triclinic MgMnO4 [P-1] by r2SCAN → mean atomic volume 11.8 A^3/atom